Simulation summary

RPBE predicts that neutral H in an interstitial position in 2H graphite (C) (36 atoms/cell) (remark: doubtful: the moment doesn't fit the electron count, so bands are partly filled on this k-mesh) has a net spin magnetization integrated over the cell of 0.753 μ_B and a maximum spin magnetic moment on a single atom of 0.051 μ_B.

HSE06@PBE gives a two-dimensional structure of α-PtO$_{2}$ (P-3m1, no. 164) (4L) an E$_{vac}$ − E$_{CBM}$ of 5.11 eV.

DFT (PBE) predicts that the (1 0 0) surface plane of Nb$_{4}$CN$_{2}$ (I-4m2, no. 119) (film 10.9 angstroms in thickness) has an E$_{vac}$ − E$_{F}$ of 3.11 eV.

PET-OMat-S (machine-learned potential) predicts that the (0 0 1) surface plane of C11b NbSi$_{2}$ (film 16.3 angstroms in thickness) has a surface energy of 1.77 J m⁻².

DFT (PBEsol) gives a neutral Li monovacancy in LiNbO3-type TaLiO$_{3}$ (40 atoms/cell) a net spin magnetization integrated over the cell of 0.999 μ_B and a maximum spin magnetic moment on a single atom of 0.105 μ_B.

PBE+D3(BJ) predicts that a two-dimensional structure of Zn$_{2}$PI (R3m, no. 160) (2L) (remark: doubtful) has an E$_{vac}$ − E$_{CBM}$ of 2.91 eV.

DFT (PBE) predicts that N-site C (site 4 of 8) in GeSi$_{2}$N$_{4}$ (Pm, no. 6) (doped with 12.5% carbon) has a net spin magnetization integrated over the cell of 1 μ_B and a maximum spin magnetic moment on a single atom of 0.701 μ_B.

DFT (r2SCAN) predicts that A15 Nb3Ga (Pm-3n) has an electronic density of states near the Fermi level (within about 0.4 eV) of 1.212 states/eV per atom.

In experiments on Ga2O3 (C2/m), the electron affinity is 4 eV (approximate). DFT (PBEsol) gives the (110) surface of beta-Ga2O3 (C2/m) (6.0 Å film) (remark: doubtful: the cells may differ in a second way, such as a distortion that only some of them made, so their differences needn't come from the stated change) an E$_{vac}$ − E$_{CBM}$ of 5.06 eV.

DFT (PBEsol) predicts that the (11-20) surface of RuRh (R-3m) (8.0 Å film) has a surface energy of 3.11 J m⁻².

DFT (r2SCAN) predicts that the (1 1 0) surface plane of chalcopyrite NaPN$_{2}$ (film 7.0 angstroms in thickness) has an E$_{vac}$ − E$_{CBM}$ of 2.11 eV.

DFT (PBEsol) predicts that WNiSr$_{2}$O$_{6}$ (I4/m, no. 87) (remark: not the ground state) has a net spin moment of 0.20 μB per atom.

DFT-LDA predicts that HfTiN2BrCl (Pm) (remark: doubtful) has an electron effective mass of 0.46 m₀.

DFT-LDA gives a neutral As monovacancy (site 1 of 6) in AlGa$_{4}$InAs$_{6}$ (P3m1, no. 156) (vs. pure elements, 36 atoms/cell) (remark: doubtful: it includes the strain energy of another functional's geometry) a formation enthalpy of 3.46 eV.

HSE06@PBE gives the (11-20) surface plane of SiGe$_{3}$ (R3m, no. 160) (hydrogen-terminated film, 8.0 Å thick) an E$_{vac}$ − E$_{CBM}$ of 3.16 eV.

DFT-LDA predicts that the (0 1 0) surface plane of ZrCs$_{2}$PAs (Immm, no. 71) (film 10.7 angstroms in thickness) (remark: doubtful: it includes the strain energy of another functional's geometry) has a surface energy of 0.38 J m⁻².